SnGaScMgN₄ (Pm), N-site Si (next to 1 Ga, 2 Mg and 1 Sn), (100) biaxial strain ε∥ = +3.6% (ordered-cell indexing), 1 of 16 sublattice sites
functional: DFT (PBEsol)
a-axis lattice constant: 5.352 Å
unit cell dimension b: 3.491 Å
cell parameter along the c axis: 6.116 Å
average bond length at the dopant site (4 nearest neighbors): 2.450 Å
relative variation of the volume per atom: 4.360 %

Sn₂GeSeTe₂ (P3m1), Te-site Bi (6-fold site), with 12.5% bismuth
functional: DFT (r2SCAN)
a-axis lattice constant: 4.263 Å
cell parameter along the c axis: 11.29 Å
average bond length at the dopant site (6 nearest neighbors): 3.158 Å
relative variation of the volume per atom: -0.552 %

InSb (I-4m2)
functional: DFT (PBE)
a-axis lattice constant: 4.741 Å
cell parameter along the c axis: 6.521 Å
ρ: 5.361 g/cm3
average nearest-neighbor distance: 2.877 Å
mean separation ⟨d⟩ between antimony and its 4 closest neighbors: 2.877 Å
observed: InSb (zincblende, F-43m): density = 5780 kg/m³ (298 K)

Bi2InSbS2Te4 (Pm)
functional: PBE+D3(BJ)
a-axis lattice constant: 7.290 Å
unit cell dimension b: 4.175 Å
cell parameter along the c axis: 9.969 Å
ρ: 6.934 g/cm3
average nearest-neighbor distance: 2.881 Å
conventional-cell β: 104.0 °